DFT results

With rev-vdW-DF2//r²SCAN+rVV10, we obtain for Hf(NEtMe)4 adsorbed on α-cristobalite SiO2(101) with 2.4 OSiMe3 and 2.4 OH per nm² (coverage 0.61 per nm², intact) (remark: not checked against measurements; one of several forms of this termination) a ΔE_ads (negative means binding) of -0.61 eV.
Calculations on SiMe3(NMe2) adsorbed on bare hexagonal La2O3(0001) (coverage 0.83 × 10¹⁴ cm⁻², molecular state) with RPBE-D3//r²SCAN+rVV10 (remark: not checked against measurements) yield a ΔE_ads (negative means binding) of -0.88 eV.
Calculations on Al(CH3)3 adsorbed on Ru(10-11) with rev-vdW-DF2 (remark: this method missed its lab check; some starts fell apart, so it may be short-lived) yield a binding energy to the surface (negative if bound) of -2.31 eV and an energy of formation from Al(s), CH₄(g) and H₂(g) of -0.30 eV.
Calculations on SF6 adsorbed on bare Si(100), with buckled dimers (p(2×2)) (coverage 0.85 per nm², intact) with RPBE-D3//r²SCAN+rVV10 (remark: the same calculation in r2SCAN+rVV10 missed its lab check; at best metastable, as a reacted form is lower in r2SCAN+rVV10) yield a ΔE_ads (negative means binding) of -0.19 eV.
Calculations on H2S adsorbed on amorphous Si3N4 with 4.3 NH2 and 4.3 NH per nm² (coverage 0.86 per nm², intact) with RPBE-D3//r²SCAN+rVV10 (remark: not checked against measurements; one small patch, and a learned potential made the glass; the surface is metastable, as it has a lower form) yield a ΔE_ads (negative means binding) of -0.54 eV.
Calculations on CO adsorbate on the clean (111) surface of palladium (coverage 0.95 × 10¹⁴ cm⁻², molecular state) with vdW-DF2 (remark: the same calculation in r2SCAN+rVV10 missed its lab check) yield a ΔE_ads (negative means binding) of -1.38 eV.
With vdW-DF2, we obtain for MoOCl₄ on Co(0001)-(1×1)-H with H in fcc hollow sites (coverage 1.19 × 10¹⁴ cm⁻², molecular state) (remark: not checked against measurements) a ΔE_ads (negative means binding) of -0.88 eV.
Calculations on atomic F adsorbed on Si-terminated C49-TiSi2(021) (axes a < c < b) with r²SCAN+rVV10//rev-vdW-DF2 (remark: the same calculation in rev-vdW-DF2 missed its lab check) yield a binding energy to the surface (negative if bound) of -5.14 eV and a formation energy ΔE_f with respect to gaseous HF and H₂ of -1.47 eV.
Calculations on Rh(EtCp)(cod) adsorbed on Rh(111) precovered with 1.3 (EtCp) per nm² (1.57 nm² cell, cod: 1,5-cyclooctadiene) with RPBE//rev-vdW-DF2 (remark: the same calculation in rev-vdW-DF2 missed its lab check on clean surfaces) yield a binding energy to the surface (negative if bound) of 0.51 eV and a change in adsorption energy relative to the clean surface (positive = weaker binding) of 0.14 eV.
With rev-vdW-DF2, we obtain for Pt(PF₃)₄ adsorbate on the clean (111) surface of copper (coverage 1.14 × 10¹⁴ cm⁻², molecular state) (remark: the same calculation in r2SCAN+rVV10 missed its lab check; at best metastable, as a reacted form is lower in r2SCAN+rVV10) a ΔE_ads (negative means binding) of -0.39 eV.
Calculations on TiCp(OMe)3 adsorbed on hydroxylated α-Al2O3(0001), with 15.3 bridging OH per nm² (coverage 0.73 × 10¹⁴ cm⁻², molecular state) with r²SCAN+rVV10 (remark: not checked against measurements) yield a ΔE_ads (negative means binding) of -1.02 eV.
Calculations on O₃ adsorbed on chlorinated rutile TiO₂(110) with 2.6 terminal and 2.6 bridging Cl per nm² (coverage 0.87 × 10¹⁴ cm⁻², molecular state) with RPBE-D3//r²SCAN+rVV10 (remark: not checked against measurements; depends on the slab's thickness) yield a ΔE_ads (negative means binding) of -0.37 eV.